DFT results

formula; space group; method; remark; E_form [eV per atom]; experiment
CuIr; P4/mmm, tetragonal; r²SCAN; -; 0.27; -
TaPtSe4; P2/m, monoclinic; rev-vdW-DF2; -; -0.46; -
Ga2AlAsSb2; Imm2, orthorhombic; GGA-PBEsol; -; -0.19; -
Hf3Si3N8; R-3m, rhombohedral; MACE-MPA-0 (machine-learned potential); -; -1.12; -
MgHg2STe2; P3m1; WC; doubtful: it includes the strain energy of another functional's geometry; -0.38; -
La2ScAlO6; P4/mmm, tetragonal; GGA-PBE; -; -3.26; -
rock-salt HgO; -; LDA; -; -0.68; HgO (Pnma): formation enthalpy -21.62 kcal/mol (yellow form)
Ga2AlBN4; Cm, monoclinic; GGA-PBEsol; -; -0.76; -
SiGe5N8; Pm, monoclinic; PET-MAD-S 1.6 (machine-learned potential); -; -0.37; -
CrVO3; R3c, rhombohedral; r²SCAN; -; -2.53; -
ScSbO4; I-4, tetragonal; GGA-PBEsol; -; -2.09; -
HgCd5Te6; Cm, monoclinic; LDA; -; -0.33; -
CsCl-type SnSb; Pm-3m, cubic; GGA-PBEsol; -; 0.06; -
Ba2TiSnSe6; P4/mmm, tetragonal; GGA-PBE; -; -1.11; -
In2GaPAs2; Cm, monoclinic; r2SCAN+D4; -; -0.39; -
WSe3; P4/ncc, tetragonal; PET-OMAD-S (machine-learned potential); doubtful: it includes the strain energy of another functional's geometry; -0.02; -
Na2TaNbO6; R3, rhombohedral; LDA; doubtful: it includes the strain energy of another functional's geometry; -2.89; -
Na2LiNiO3; P42/mnm; PBE+U; -; -1.47; -
Sn4Se3Te; P4mm; rev-vdW-DF2; -; -0.41; -
ZrHfSiGe; Pm, monoclinic; RPBE; -; -0.75; -
H2TaNbO6; R3, rhombohedral; MACE-MPA-0 (machine-learned potential); -; -2.09; -
Er6MnSi2S14; P3; GGA-PBE; -; -1.87; -
TiMoTe4; P-6m2, hexagonal; MACE-MPA-0 (machine-learned potential); doubtful: it includes the strain energy of another functional's geometry; -0.46; -
K2TiMoO6; P4/mmm, tetragonal; GGA-PBEsol; -; -2.37; -